First-principles data

ωB97X-D3(BJ) gives the gas-phase ligand exchange Al(CH3CH(CH3)O)(CH3)2 + Si2H6 → AlH(CH3CH(CH3)O)(CH3) + CH3SiH2SiH3 an internuclear separation of the reacting Al–C bond in the first reactant of 1.95 angstrom, a Mayer bond index for the Al-C bond that reacts in the first reactant of 1.08, an Al Hirshfeld charge (first reactant) of 0.61 e, a bond distance d(Si–H) (reactant 2, reacting bond) of 1.49 angstrom, a second-reactant Mayer bond order for the Si–H bond that undergoes reaction of 0.95 and a Hirshfeld charge q(Si) at the reaction centre of the second reactant of 0.2 e. ωB97M-V/C-PCM//B3LYP-D4 predicts that the aqueous cleavage of the Si-O bond of Si(OH)3-OSi(OH)3 (a cluster model of SiO2) by water (helped by acetic acid) (3 further explicit waters, etchant at 1 mol/L, associative path) (remark: this method missed its lab check) has a Gibbs free energy of the reactant complex relative to the separated reactants at 25 °C of 7.7 kJ/mol, a Gibbs free energy of the first transition state (Si-O bond formation and 2 H transfers) relative to the separated reactants at 25 °C of 83.5 kJ/mol, a G_rel of the 1st intermediate (adduct, T = 25 °C, referenced to separated reactants) of 74.7 kJ/mol, a ΔG(TS2, 2 H transfers) vs. separated reactants at 25 °C of 90.5 kJ/mol, a relative Gibbs energy of the adduct INT2 (25 °C, separated reactants as zero) of 66.7 kJ/mol and a Gibbs energy ΔG of the post-reactive complex relative to the reactants at infinite separation (25 °C) of 24.8 kJ/mol. scalar-relativistic MP2 gives an isolated pair of neutral V and Hf atoms (lowest electronic state found, head-on collision, by centre-of-mass energy) (remark: not checked against measurements; lacks spin-orbit coupling, which matters here; less sure, as one determinant describes the pair poorly; far from CCSD(T), as second order isn't enough) a minimum interatomic separation R_min in a collision at 1 eV of 1.531 angstrom and a minimum interatomic separation R_min in a collision at 3 eV of 1.503 angstrom. HSE06 hybrid DFT predicts that an O vacancy–N complex near the amorphous Al2O3/bixbyite In2O3(001) interface (5.2 Å into the amorphous Al2O3 from interface 1) (remark: one site in one model; the defect moves or rebonds away from this site; not checked against measurements) has an Eb vs. free N atom (EF = Ec of bixbyite In2O3, > 0 if bound) of 5.13 eV. LAK on r2SCAN geometries gives an O atom (bonded to 3 Ga; 3.81 Å from the defect) at an O vacancy holding one H (charge -1; as H on metal; the missing O was bonded to 2 In, 1 Ga and 1 Zn; nearest metals In at 2.0 Å, In at 2.2 Å, Ga at 2.2 Å, Zn at 2.3 Å and Ga at 3.5 Å) in amorphous In-Ga-Zn oxide (In:Ga:Zn = 1:3:2) (remark: such values missed their lab check; a learned potential made the glass; metals trap two of the electrons, and in HSE06 such forms are almost never as stable as charge +1) a ¹⁷O QCC (C_Q) of 5.12 MHz. HSE06 on r2SCAN geometries gives an In atom (bonded to 5 O; 3.28 Å from the defect) at interstitial H (charge -1; as H on metal; nearest metals In at 1.8 Å, Ga at 2.2 Å, Zn at 2.3 Å, In at 3.1 Å and In at 3.3 Å) in amorphous 3:1:2 indium-gallium-zinc oxide (remark: such values missed their lab check, which had only other elements; a learned potential made the glass; usually not the lowest form at this charge; the sign means little, as η is near 1) a C_Q (e²qQ/h) of ¹¹⁵In of -171 MHz. rev-vdW-DF2 gives the formation of Al(N(CH3)3)* and H* from AlH(N(CH3)3)* on the (111) face of copper (remark: this method missed its lab check) an activation energy from the adsorbed reactant of 0.30 eV. ωB97M-V/SMD//B3LYP-D4 predicts that the aqueous oxidation of the In-P bond of In(OH)2(H2O)-PH2 (a cluster model of InP) by H2O2 with H3O⁺ (3 further explicit waters, etchant at 1 mol/L, its parts already together, multistep oxidation) (remark: this method missed its lab check; includes the metal's uptake of water; the metal may hold too few waters) has a Gibbs free energy of the reactant complex relative to the separated reactants at 25 °C of -51.9 kJ/mol, a Gibbs energy of the first intermediate relative to the separated reactants (with the bond whole and no new group other than water on the metal after the oxidant has split, 25 °C) of -358.7 kJ/mol, a Gibbs energy of the second intermediate relative to the separated reactants (with the bond whole and a new group other than water on the metal after the oxidant has split, 25 °C) of -356.1 kJ/mol, a relative Gibbs energy of the third transition state (In-O bond formation, 25 °C, separated reactants = 0) of -345.2 kJ/mol, a Gibbs energy of the third intermediate relative to the separated reactants (with the bond whole and a new group other than water on the metal after the oxidant has split, 25 °C) of -362.9 kJ/mol and a relative Gibbs energy of TS4 (In-P bond breaking, 25 °C, separated reactants set to zero) of -336.8 kJ/mol.